{"formula": "low-density a-InGaZnO4 model with ρ = 5.53 g·cm⁻³", "case": "14 O atoms (those within 4 Å of the defect) at an O vacancy (charge +2; the missing O was bonded to 2 In and 1 Ga; nearest metals In at 2.2 Å, Ga at 2.3 Å, In at 2.4 Å, In at 3.3 Å and Ga at 3.6 Å)", "xc": "r2SCAN", "remark": "not checked against measurements; a learned potential made the glass; without the cell's charged background, about 0.2 eV higher per unit of positive charge", "initial-state ⟨EB(defect) − EB(no defect)⟩ for the O 1s level of the same atoms [eV]": 0.23}
{"formula": "bulk body-centred tetragonal (P42/mnm) AlN", "xc": "PBEsol on r²SCAN+rVV10 geometries", "remark": "not checked against measurements", "relative energy (bulk P63mc wurtzite taken as zero) [meV per cation]": 76.8}
{"formula": "clean α-Al2O3(0001) slab", "case": "C atom (bonded to O and W; one of 6 alike) of intact adsorbed W(CO)6, surface coverage 0.73 nm⁻²", "xc": "r²SCAN on r²SCAN+rVV10 geometries", "difference between the highest and lowest initial-state C 1s shifts of like atoms [eV]": 0.23}
{"formula": "*SiI(CH3)3 → *Si(CH3)3 + *I over Mo(110)", "xc": "harmonic transition-state theory on RPBE//rev-vdW-DF2", "log10(k1/s⁻¹), forward step, T = 200 °C": 9.1, "log10(k1/s⁻¹), forward step, T = 300 °C": 9.7, "log10(k1/s⁻¹), forward step, T = 400 °C": 10.1, "log₁₀(k_−1/s⁻¹), reverse step, per site with θ = 1 for each reacting adsorbate, T = 300 °C": -0.6, "log10 of the reactive uptake coefficient per gas-surface collision at T = 300 °C": -5.8}